First-principles data

When the reaction Ru(C2H5)Cp(CO)2* → Ru(CH3CH)Cp(CO)2* + H* on Ru(0001) precovered with 3.8 NH per nm² (cell cross-section 1.59 nm^2) is calculated with harmonic transition-state theory on RPBE//rev-vdW-DF2 (remark: may be too fast, as any rise to the separated fragments isn't counted), the decadic logarithm of the reactive sticking coefficient at 300 °C in the absence of blocking by the layer is -13.7.

We ran harmonic transition-state theory on optB88-vdW//rev-vdW-DF2 on the elementary step Si2H6_ad → 2 SiH3_ad on Mo(110) with a F precoverage of 10.7 × 10¹⁴ atoms/cm² (cell cross-section 1.12 nm^2) (remark: the same calculation in rev-vdW-DF2 missed its lab check on clean surfaces' barriers; the layer has a lower arrangement that the search missed; any barrier to entering the layer is left out; only an estimate, as no saddle converged; further bonds break past the saddle) and found that its decadic logarithm of the reactive sticking coefficient at 300 °C in the absence of blocking by the layer is -3.9.

We ran harmonic transition-state theory on RPBE//rev-vdW-DF2 on the reaction Rh(cod)(Cp)* → Rh(Cp)* + cod* on Rh(111) precovered with 3.8 NH per nm² (1.57 nm² cell, cod: 1,5-cyclooctadiene) (remark: DFT didn't follow the whole path; may be too fast, as any rise to the separated fragments isn't counted) and found that its decadic logarithm of the reactive sticking coefficient at 300 °C in the absence of blocking by the layer is -29.5.